Calculated properties

When Ba₄SrCaO₆ (C2/m) is calculated with SCAN+rVV10 (remark: doubtful: the cell and its end members may not have kept one structure), the Ba₂SrO₃–Ba₂CaO₃ mixing energy (Immm endmembers as reference) is 2.805 meV per atom.